We ran r2SCAN+D3(BJ) on Sn5CdO6 (Pm) and found that its volumetric mass density is 6.515 g/cc, its average nearest-neighbor distance is 2.159 Å, its unit-cell edge length a is 6.025 Å, its b-axis length is 3.830 Å, its cell length c is 8.918 Å and its conventional-cell β is 96.69 deg.
We ran DFT (PBEsol) on MnV (P-6m2) and found that its volumetric mass density is 7.315 g/cc, its average nearest-neighbor distance is 2.536 Å, its unit-cell edge length a is 2.536 Å, its cell length c is 4.317 Å and its average distance from the Mn site to its 12 nearest neighbors is 2.572 Å.
When Cu3Pt (Pm-3m) is calculated with DFT (PBE), the volumetric mass density is 12.36 g/cc, the average nearest-neighbor distance is 2.636 Å, the unit-cell edge length a is 3.728 Å and the average distance from the Cu site to its 12 nearest neighbors is 2.636 Å. Measurements on it find a = 3.717 Å (cubic).
We ran r2SCAN+D3(BJ) on Sc3B5N8 (P3m1) and found that its volumetric mass density is 3.127 g/cc, its average nearest-neighbor distance is 1.756 Å, its unit-cell edge length a is 2.670 Å, its cell length c is 25.89 Å and its mean first-shell distance at the Sc site is 2.097 Å.
When Cd3Be2S5 (R3m) is calculated with DFT (PBE), the volumetric mass density is 4.044 g/cc, the average nearest-neighbor distance is 2.290 Å, the unit-cell edge length a is 3.870 Å, the cell length c is 48.96 Å and the average distance from the Be site to its 4 nearest neighbors is 2.252 Å.
When ScInO3 (R3c) is calculated with DFT (PBE), the volumetric mass density is 5.464 g/cc, the average nearest-neighbor distance is 2.095 Å, the unit-cell edge length a is 5.467 Å, the cell length c is 14.64 Å and the average distance from the In site to its 6 nearest neighbors is 2.226 Å.
When WCo3PtFe3 (P-4m2) is calculated with DFT (PBEsol), the volumetric mass density is 12.81 g/cc, the average nearest-neighbor distance is 2.532 Å, the unit-cell edge length a is 3.581 Å, the cell length c is 7.313 Å and the average distance from the Fe site to its 12 nearest neighbors is 2.555 Å.
When MgZrRuAl (F-43m) is calculated with DFT (PBEsol), the volumetric mass density is 6.031 g/cc, the average nearest-neighbor distance is 2.793 Å, the unit-cell edge length a is 6.450 Å and the average distance from the Al site to its 8 nearest neighbors is 2.793 Å.
When Lu3Sc5Se (P-62m) is calculated with DFT (r2SCAN), the volumetric mass density is 6.177 g/cc, the average nearest-neighbor distance is 3.017 Å, the unit-cell edge length a is 8.455 Å, the cell length c is 3.598 Å and the average distance from the Se site to its 11 nearest neighbors is 3.113 Å.
We ran DFT (PBEsol) on CdGePBi (R3m) and found that its volumetric mass density is 7.139 g/cc, its average nearest-neighbor distance is 2.558 Å, its unit-cell edge length a is 3.488 Å, its cell length c is 28.14 Å and its average distance from the Bi site to its 4 nearest neighbors is 3.238 Å.
When ScMnC2 (R-3m) is calculated with DFT (PBEsol), the volumetric mass density is 5.217 g/cc, the average nearest-neighbor distance is 2.097 Å, the unit-cell edge length a is 3.041 Å, the cell length c is 14.78 Å and the average distance from the Mn site to its 6 nearest neighbors is 2.045 Å.
When PbCdTe2 (R3m) is calculated with DFT (PBE), the volumetric mass density is 5.671 g/cc, the average nearest-neighbor distance is 2.942 Å, the unit-cell edge length a is 4.709 Å, the cell length c is 26.29 Å and the mean first-shell distance at the Te site is 2.977 Å.
We ran rev-vdW-DF2 on SnSe (P63mc) and found that its volumetric mass density is 4.799 g/cc, its average nearest-neighbor distance is 2.873 Å, its unit-cell edge length a is 5.067 Å, its cell length c is 6.154 Å and its shortest Sn–X distance (X any atom) is 2.873 Å. Experimentally, SnSe (orthorhombic, Pnma) has a density of 6.18 g/cm³.
When Al2SbAs (P-4m2) is calculated with DFT (LDA), the volumetric mass density is 4.080 g/cc, the average nearest-neighbor distance is 2.539 Å, the unit-cell edge length a is 4.169 Å, the cell length c is 17.61 Å and the average distance from the Al site to its 4 nearest neighbors is 2.551 Å.
When MoNbN2 (I41/amd) is calculated with DFT (PBEsol), the volumetric mass density is 8.834 g/cc, the average nearest-neighbor distance is 2.154 Å, the unit-cell edge length a is 4.341 Å, the cell length c is 8.651 Å and the average distance from the Mo site to its 6 nearest neighbors is 2.163 Å.
We ran DFT (r2SCAN) on fergusonite LuTaO4 (C2/c) (at 5 GPa) and found that its volumetric mass density is 10.02 g/cc, its average nearest-neighbor distance is 1.952 Å and its shortest Ta–X distance (X any atom) is 1.863 Å. Measurements on LuTaO4 (phase not stated) at ambient pressure find a density of 9.75 g/cm³.